DFT results

With BLYP, we obtain for BaSrAgBi (F-43m) (P = 6 GPa) (remark: doubtful: the gap is so narrow that the bands may be crossed or inverted) a calculated Eg (direct) of 0.588 eV.
Calculations on NbMoSi4 (P4/mmm) with r2SCAN+SOC yield a DOS within ~0.2 eV of EF of 0.228 states/eV per atom.
With optB88-vdW, we obtain for K2CaCdBiSb (I212121) an atomic volume of 36 Å3/atom.
With WC, we obtain for Zr3NbGa2C2 (P3m1) (in the Zr3NbAl2C2 lattice) a DOS within ~0.2 eV of EF of 0.366 states/eV per atom.
With optB88-vdW, we obtain for WZrGe2 (P-6m2) (in the WTiGe2 lattice) a mean carrier speed at the Fermi energy of 3.784 10⁵ m/s.
With HSE06, we obtain for LaScCo4Ni2C2 (I4/mmm) an E_form of 0.1 eV per atom.
Calculations on PbO2 (I41/amd) ((100) plane strained biaxially by +3%) with r²SCAN yield a DOS within ~0.2 eV of EF of 0.609 states/eV per atom, a strain energy of 16.37 meV per atom and a half-trace of the in-plane stress tensor (compression negative) of 5.070 GPa.
With PBEsol, we obtain for AcGaF6 (R-3m) (P = 16 GPa) (remark: without LO-TO splitting) a highest Γ-point phonon frequency of 653 1/cm.
With PBEsol, we obtain for Sr4ZnCdP2As2 (Pm) a calculated band gap Eg of 0.3 eV.
With PBEsol, we obtain for MgCd4Te5 (I-4) a bulk modulus B0 of 40 GPa.
With PBEsol, we obtain for Ag2CdZrS4 (I-42m) a calculated band gap Eg of 1.2 eV.
With optB86b-vdW, we obtain for NiCu2Zn (P4/mmm) an E_form of -0.1 eV per atom.
Calculations on CoAuAgIn2 (P3m1) with PBEsol (remark: without LO-TO splitting) yield a highest Γ-point phonon frequency of 199 1/cm.
Calculations on Cd3PClI2 (Pm) with PBEsol yield an atomic volume of 34 Å3/atom.
With PBEsol, we obtain for ordered AgNiAs0.5P0.5 (P4mm) (in the Rh2Ni2AsP lattice) a bulk resistivity × MFP, c direction of 9.459 10⁻¹⁶ Ω m².
With PBEsol, we obtain for ordered PtSi0.25Ge0.75 (Cm) an atomic volume of 17 Å3/atom.